Computed values

Within r2SCAN, amorphous 71.4SiO2–9.9Al2O3–12.1TiO2–6.6ZrO2 (mol%) (remark: a learned potential made the glass) is found to have a total dielectric constant (electronic + ionic) of 5.46.